DFT results

compound	symmetry	functional	result
HfCoGa2	I4mm	r²SCAN	plasma frequency 1.24 eV; rms band velocity at the Fermi level 1.52 ×10⁵ m/s; product of resistivity and mean free path 54.0 ×10⁻¹⁶ Ω m²; smallest intraband plasma frequency 0.92 eV; largest principal plasma frequency 1.37 eV; ρλ along the most favorable axis 45.6 ×10⁻¹⁶ Ω m²
Sc4TiRh5	P4/mmm	r²SCAN	ε′(633 nm) -3.3; ε″(633 nm) 12
Rb2KInCl4	P2/m	r2SCAN with spin–orbit coupling	spin splitting ΔE_VB 0.00 meV; valence-band spin-splitting coefficient α 0.00 eV Å; spin-splitting energy ΔE (CB) 0.00 meV; conduction band spin splitting parameter α_c 0.00 eV Å
Y2PtSi2	P4/mbm, no. 127	r²SCAN	mean ε2 over 800–2500 nm (interband only, no Drude term) 16
CsKVS3	C2/m, no. 12	r2SCAN+rVV10	ratio of bulk to shear moduli (K/G) 2.34; longitudinal speed of sound 3.41 km/s; transverse sound velocity 1.78 km/s; Debye-averaged speed of sound 1.99 km/s; θ_D 191 K; κ_ph,min 0.40 W/(m·K)
Ag7Au3In2	Cmmm	r²SCAN	electronic DOS at the Fermi energy 0.27 per eV per atom
Mg2WMoO6	P1, no. 1	r2SCAN+U	d_NN(W–O) 1.89 angstrom; d_NN(Mg–O) 1.99 angstrom; d_NN(Mo–O) 2.10 angstrom
KLiV2O6	C2/c, no. 15	r²SCAN	convex hull distance ΔE_hull 19 meV/atom; cohesive energy per atom 5.41 eV atom⁻¹; mass density 2.65 g/cm3
Sr2CuAu6Al	C2/m, no. 12	r²SCAN	unscreened intraband plasma energy 4.14 eV; smallest principal Drude plasma energy ħω_p 3.43 eV; first (lowest) plasmon energy 8.15 eV; −Re(ε)/Im(ε) at a wavelength of 633 nm 0.48; solar absorptance of an opaque sample 35 %; VLT (10 nm film) 32 %
LaRhAuGa2	P4/nmm, no. 129	r²SCAN	width of the energy range where the principal components of Re ε differ in sign 0.00 eV; mean ε2 over 800–2500 nm (interband only, no Drude term) 38
Cs2HgZn2Cl6	P-1, no. 2	r2SCAN+rVV10	theoretical bandgap energy 4.48 eV
BiMn2Se4	Cmcm, no. 63	HSE	theoretical bandgap energy 0.00 eV